SnSiO4 in Pc, +1% biaxial strain in the (001) plane / PBEsol / electron effective mass 0.61 electron masses
Lu2GaYO6 in P-6m2 / LDA / electron effective mass 0.42 electron masses
Al5In2As5Sb2 in #160, -2% biaxial strain in the (0001) plane / PBE / electron effective mass 0.05 electron masses
Al2Ga4SbPAs4 in #5, -2% biaxial strain in the (001) plane / PBEsol / electron effective mass 0.07 electron masses
BN in #194, +0.5% biaxial strain in the (0001) plane / LDA / electron effective mass 0.49 electron masses
GaBP2 in #187 / rev-vdW-DF2 / electron effective mass 0.25 electron masses
Ge3Si5 in #38, +1% biaxial strain in the (100) plane / r2SCAN / electron effective mass 0.37 electron masses
WSiO4 in #119 / PBE (remark: doubtful) / electron effective mass 1.74 electron masses